{"compound": "normal spinel Mg2SnO4", "method": "DFT-PBEsol", "theoretical band gap [eV]": 2.0}
{"compound": "ordered CdTe0.5S0.5", "space_group": "P-4m2", "method": "PBE0@PBE", "theoretical band gap [eV]": 2.0}
{"compound": "SnSi5", "space_group": "I-4m2", "system": "fixed GeSi5 cell", "method": "DFT-PBE", "remark": "doubtful: the gap is so narrow that the bands may be crossed or inverted", "theoretical band gap [eV]": 0.1}
{"compound": "InBPSb", "space_group": "R3m", "system": "(0001) biaxial strain, ε_∥ = +3%, ε_⊥ = 0", "method": "DFT-PBEsol", "theoretical band gap [eV]": 0.4}
{"compound": "rock-salt NaBr", "system": "under an applied pressure of 0.5 GPa", "method": "GW (G0W0 from PBE)", "theoretical band gap [eV]": 6.6, "measured": "NaBr (rock-salt, Fm-3m) at ambient pressure: band gap 7.5 eV (approximate)"}
{"compound": "Li2O", "space_group": "Fm-3m", "system": "+2.4% biaxial strain parallel to (111)", "method": "GW (G0W0 from PBEsol)", "theoretical band gap [eV]": 7.2, "measured": "unstrained Li2O (Fm-3m): band gap 8.0 eV (single crystal)"}
{"compound": "chalcopyrite ZnGeAs2", "method": "HSE06@PBE", "theoretical band gap [eV]": 0.9, "measured": "band gap 1.15 eV (chalcopyrite, at Γ)"}
{"compound": "Ca2PI", "space_group": "R-3m", "method": "HSE06@PBE", "theoretical band gap [eV]": 2.4}